- NO/NiSi(010) adlayer (Ni/Si-terminated substrate, axes b < a < c), 1.16 nm² surface supercell: harmonic free energies on r2SCAN+rVV10//rev-vdW-DF2 (remark: not checked against measurements; rough, and ignores reactions) equilibrium surface coverage at 300 °C under 10 Pa of NO 5.2 per nm², equilibrium surface coverage at 400 °C under 10 Pa of NO 4.3 per nm²